* Cu2ZnSiSe3Te (Cm, monoclinic), neutral Cu(Te) center, 32-atom cell, from the pure elements: PBEsol formation energy 2.58 eV